Within DFT (r2SCAN), Cr5V3 (P4/mmm) (+2% biaxial strain in the (110) plane) is found to have an a of 2.868 Å, a lattice constant c of 11.79 Å, a volumetric mass density of 7.071 g/cc, an average nearest-neighbor distance of 2.444 Å, a shortest V–neighbor distance in the first coordination shell of 2.470 Å and a maximum first-shell V–neighbour separation r_max of 2.583 Å.
NiPd2Fe (P2/m) (at 4 GPa) was studied in DFT-PBEsol, where its a equals 4.476 Å, its lattice constant b equals 2.659 Å, its lattice constant c equals 4.589 Å, its volumetric mass density equals 10.61 g/cc, its average nearest-neighbor distance equals 2.593 Å and its shortest Pd–neighbor distance in the first coordination shell equals 2.593 Å.
Within DFT (r2SCAN), LaAuCuGa2 (P4/nmm) (-0.5% biaxial strain in the (001) plane) is found to have an a of 4.333 Å, a lattice constant c of 10.30 Å, a volumetric mass density of 9.253 g/cc, an average nearest-neighbor distance of 2.647 Å, a shortest Cu–neighbor distance in the first coordination shell of 2.415 Å and a maximum first-shell Cu–neighbour separation r_max of 2.497 Å.
Within DFT-PBE, Bi3CuMn5 (P63/mcm) is found to have an a of 8.317 Å and a lattice constant c of 5.552 Å.